compound	system	method	remark	isotropic ¹¹⁵In hyperfine coupling [MHz]	principal ¹¹⁵In hyperfine value (smallest in size) [MHz]	principal ¹¹⁵In hyperfine value (middle in size) [MHz]	principal ¹¹⁵In hyperfine value (largest in size) [MHz]
amorphous mixed oxide of indium, gallium and zinc in the atomic proportions 1:1:2	In atom (neighbours O at 2.06, 2.07, 2.07 and 2.07 Å; nearest metal Zn at 3.12 Å; 2.58 Å from the defect) at an O vacancy (charge +1; the missing O was bonded to 2 In and 1 Ga; nearest metals In at 2.1 Å, Ga at 2.5 Å, In at 2.6 Å, Zn at 3.1 Å and In at 4.0 Å)	r2SCAN	not checked against measurements; a learned potential made the glass; this method's Ga and In couplings were 30 to 70% too small in two measured radicals; the isotropic part lacks core polarization; this form is never the stable one in HSE06	159	143	145	188
a-InGaZnO4 (low density, 5.24 g/cc)	In atom (neighbours O at 2.04, 2.09, 2.10 and 2.10 Å; nearest metal Zn at 3.21 Å; 4.87 Å from the defect) at an O vacancy (charge +1; the missing O was bonded to 1 Ga and 2 Zn; nearest metals Ga at 1.9 Å, Zn at 2.3 Å, Zn at 2.3 Å, Zn at 3.1 Å and In at 3.7 Å)	LAK on r2SCAN geometries	not checked against measurements; a learned potential made the glass; the isotropic part lacks core polarization; this form is never the stable one in HSE06	46.2	45.2	45.5	47.7
amorphous mixed oxide of indium, gallium and zinc in the atomic proportions 2:1:2	In atom (neighbours O at 2.13, 2.16, 2.19, 2.25, 2.26 and 2.38 Å; nearest metal Zn at 3.10 Å; 4.49 Å from the defect) at an O vacancy (charge +1; the missing O was bonded to 2 In, 1 Ga and 1 Zn; nearest metals Ga at 1.8 Å, Zn at 1.9 Å, In at 2.7 Å, In at 2.8 Å and Zn at 3.3 Å)	HSE06 on r2SCAN geometries	not checked against measurements; a learned potential made the glass; this method's Ga and In couplings were 30 to 70% too small in two measured radicals; the isotropic part lacks core polarization; this form is never the stable one in HSE06	79.6	78.0	78.1	82.8
amorphous mixed oxide of indium, gallium and zinc in the atomic proportions 5:1:6	In atom (neighbours O at 2.14, 2.14, 2.16, 2.25 and 2.31 Å; nearest metal In at 3.29 Å; 4.64 Å from the defect) at an O vacancy (charge +1; the missing O was bonded to 1 In, 1 Ga and 2 Zn; nearest metals Ga at 1.6 Å, In at 2.1 Å, Zn at 2.2 Å, Zn at 2.9 Å and Zn at 2.9 Å)	LAK on r2SCAN geometries	not checked against measurements; a learned potential made the glass; it may ionize in a larger cell; the isotropic part lacks core polarization; this form is never the stable one in HSE06	28.9	27.9	28.2	30.7